Computed values

According to DFT (PBE), alpha-CdSO4 (remark: doubtful) has a hole effective mass (harmonic mean over directions) of 6.798 mₑ.
According to revTPSS, tetragonal Ru2Nb2CN3 in I4/mmm, No. 139 (under 10 GPa pressure) has a density of states within about 0.2 eV of the Fermi energy of 0.608 states/eV per atom.
At the PET-OMat-S (machine-learned potential) level, trigonal TiMoN2 in P3m1, No. 156 shows a V/N of 10.0 Å³ per atom.
In the lab, unstrained ZrN (fcc, Fm-3m) shows a density of 7.32 g/cm³. At the DFT (PBE) level, rock-salt ZrN (biaxially strained by +1% in the (001) plane) shows a theoretical density of 7.084 g/cm³, a mean nearest-neighbour distance of 2.289 Å, a shortest Zr nearest-neighbour distance of 2.289 Å, a largest Zr–ligand distance in the first coordination shell of 2.321 Å and a strain along the (001) plane normal of -0.391 %.
According to DFT (LDA), rhombohedral CoV2RuO6 in R3, No. 146 has a density of states within about 0.2 eV of the Fermi energy of 0.608 states/eV per atom, a near-EF spin polarization of 82.16 % and a maximum atom-resolved spin moment of 1.235 Bohr magnetons.
At the BLYP level, HfVO4 in Cmmm (remark: doubtful: it includes the strain energy of another functional's geometry) shows a formation energy from the elements of -3.13 eV atom⁻¹.
According to DFT (PBEsol), monoclinic BaAl2TiO6 in P21/m, No. 11 has a formation energy from the elements of -2.84 eV atom⁻¹.
At the optB88-vdW level, orthorhombic ordered NaCl0.6Br0.4 in Immm, No. 71 shows a V/N of 24.2 Å³ per atom.